the reaction CCHCHCHCH(C)O* → CHCHCHC* + CCHO* on Ru(10-11) by harmonic transition-state theory on RPBE//rev-vdW-DF2 -> base-10 logarithm of the forward reaction rate constant in s⁻¹ at 200 °C 9.2, base-10 logarithm of the forward reaction rate constant in s⁻¹ at 300 °C 9.9, base-10 logarithm of the forward reaction rate constant in s⁻¹ at 400 °C 10.5, common logarithm of the rate constant of the back reaction in s⁻¹ per site, at 300 °C and unit coverages 1.2
surface step Mo(C2H5)Br3* + H* → MoBr3* + C2H6* on the (110) face of molybdenum by harmonic transition-state theory on RPBE//rev-vdW-DF2 (remark: a reactant or product has no intact minimum; further bonds break past the saddle) -> log10 k_fwd (s⁻¹ per site, unit coverages) at 200 °C 3.6, log10 k_fwd (s⁻¹ per site, unit coverages) at 300 °C 5.3, log10 k_fwd (s⁻¹ per site, unit coverages) at 400 °C 6.5
reaction Rh(MeCp)* → Rh(cyclo[C(CH2)CHCHCHCH])* + H* on Rh(111) by harmonic transition-state theory on optB88-vdW//rev-vdW-DF2 (remark: the same calculation in rev-vdW-DF2 missed its lab check on barriers) -> base-10 logarithm of the forward reaction rate constant in s⁻¹ at 200 °C 3.8, base-10 logarithm of the forward reaction rate constant in s⁻¹ at 300 °C 5.3, base-10 logarithm of the forward reaction rate constant in s⁻¹ at 400 °C 6.4, common logarithm of the rate constant of the back reaction in s⁻¹ per site, at 300 °C and unit coverages 4.8